{"compound": "PtCuAgIn", "space_group": "F-43m", "method": "DFT-r2SCAN", "E_form [eV/atom]": -0.20}
{"compound": "InSnSb", "space_group": "P63mc", "method": "r2SCAN+rVV10", "E_form [eV/atom]": -0.01}
{"compound": "Yb3Cu4Si4", "space_group": "Immm", "method": "DFT-r2SCAN", "E_form [eV/atom]": -0.54}
{"compound": "TlPbCeCl6", "space_group": "P-31c", "method": "r2SCAN+U", "E_form [eV/atom]": -1.90}
{"compound": "CsV2OS2", "space_group": "P4/mmm", "method": "DFT-r2SCAN", "E_form [eV/atom]": -1.78}
{"compound": "C4H11NO3S", "space_group": "P21/c", "method": "r2SCAN+rVV10", "E_form [eV/atom]": -0.51}
{"compound": "RaSr2In6O12", "space_group": "P-6", "method": "DFT-r2SCAN", "E_form [eV/atom]": -2.18}
{"compound": "Tl2SeBr2Cl4", "space_group": "I4/m", "method": "r2SCAN+rVV10", "E_form [eV/atom]": -0.77}
{"compound": "Mg4PtAg3", "space_group": "P4/mmm", "method": "DFT-r2SCAN", "E_form [eV/atom]": -0.39}
{"compound": "ZrNbPd", "space_group": "P4/nmm", "method": "DFT-r2SCAN", "E_form [eV/atom]": -0.42}
{"compound": "Nb3Fe5B2", "space_group": "P4/mbm", "method": "DFT-r2SCAN", "E_form [eV/atom]": -0.18}
{"compound": "La4CuAu3", "space_group": "Pmm2", "method": "DFT-r2SCAN", "E_form [eV/atom]": -0.71}